Task: estimate the r²SCAN+U result for Mn6Mg4BaO15 (space group Im-3m, cubic).
Answer: dNN(Mn–O) 1.94 Å, dNN(Mg–O) 2.08 Å and dNN(Ba–O) 3.11 Å

Q: What does r²SCAN give for ZnCuLaSi2 (space group I-4m2, tetragonal)?
A: The absolute value of the nuclear quadrupole coupling constant of copper is 10.4 MHz, the highest Cu NQR frequency is 5.22 MHz, the principal EFG component Vzz at the Zn site is -2.83 ×10²¹ V/m², the Zn-site field-gradient asymmetry parameter is 0.00, the absolute value of the nuclear quadrupole coupling constant of zinc is 8.36 MHz and the highest Zn NQR frequency is 2.51 MHz.

Task: estimate the r²SCAN+rVV10 result for BaIrAuBi2 (space group P21/m).
Answer: unscreened Drude plasma energy 3.93 eV, smallest eigenvalue of the unscreened plasma frequency tensor 2.97 eV, lowest plasmon frequency 11.15 eV, −ε1/ε2 at 633 nm 0.04, fraction of incident sunlight absorbed by an opaque specimen 47 % and daylight transmittance of a 10 nm film 32 %

Q: What does r²SCAN with spin–orbit coupling give for SnAuMn (space group F-43m, cubic)?
A: The Mn orbital moment for magnetization along the a axis is 0.013 Bohr magnetons, the Au orbital moment for magnetization along the a axis is 0.029 Bohr magnetons and the Sn orbital moment for magnetization along the a axis is -0.004 Bohr magnetons.

Q: What does r²SCAN+rVV10 give for LaTl5Br8 (space group I-4, tetragonal)?
A: The Bader partial charge averaged over Tl sites is 0.69 e, the Bader partial charge averaged over La sites is 2.02 e and the Bader partial charge averaged over Br sites is -0.68 e.

Task: estimate the r²SCAN result for B4TeO8 (space group C2/c, monoclinic).
Answer: ΔHf -2.19 eV atom⁻¹

Q: What does r²SCAN give for In8RhHo2 (space group P4/mmm, tetragonal)?
A: The real permittivity ε′ at 633 nm is -5.8 and the imaginary part of the dielectric constant at a wavelength of 633 nm is 27.

Q: What does r²SCAN give for Ti2Ni2GaSb (space group I-42d)?
A: The principal EFG component Vzz at the Sb site is 2.74 ×10²¹ V/m², the Sb-site field-gradient asymmetry parameter is 0.00, the absolute value of the nuclear quadrupole coupling constant of antimony is 35.9 MHz and the highest Sb NQR frequency is 10.8 MHz.

Q: What does r²SCAN give for GaInBa3Si2 (space group Imm2, orthorhombic)?
A: The DOS at the Fermi level is 0.38 per eV per atom.

Task: estimate the r²SCAN result for Pt2Ni3Fe3 (space group Pmmm, orthorhombic).
Answer: DOS at the Fermi level 0.54 per eV per atom

Task: estimate the r²SCAN result for OsRuNa2O6 (space group P21/c, monoclinic).
Answer: energy above the convex hull 7 meV atom⁻¹, cohesive energy of the solid 4.78 eV atom⁻¹, density ρ 6.72 g/cm3 and formation enthalpy with spin-orbit coupling -1.425 eV atom⁻¹

Q: What does r²SCAN give for Au3AsS3 (space group R3c)?
A: The bulk modulus B0 is 35 GPa.

Q: What does r²SCAN+U give for SrCrP2O8 (space group C2/m, monoclinic)?
A: The rigidity modulus is 53.7 GPa, the Young's modulus is 132 GPa, the ν is 0.23, the density ρ is 3.68 g/cm3, the bulk modulus under hydrostatic loading is 71.0 GPa and the universal anisotropy index A^U is 0.62.

Task: estimate the r²SCAN with spin–orbit coupling result for NpNa2Rb3O6 (space group C2/m, monoclinic).
Answer: VB spin splitting 0.00 meV, spin-splitting coefficient αVB 0.00 eV Å, SOC-induced conduction-band spin splitting 0.00 meV and spin-splitting strength α in the conduction band 0.00 eV Å

Q: What does r²SCAN give for Rh2LaSb (space group Pnma, orthorhombic)?
A: The density of states at the Fermi level with spin-orbit coupling is 0.49 per eV per atom.

Task: estimate the HSE06 result for PuScPbO6 (space group P-31c, trigonal).
Answer: calculated band gap Eg 2.39 eV